DFT results

## gas-phase dissociative ionization e⁻ + MgCpPh → MgPh⁺ + Cp + 2 e⁻
PBE0-D3(BJ)//ωB97X-D3(BJ) results
remark: not checked against measurements
thermodynamic threshold energy at 0 K: 10.13 eV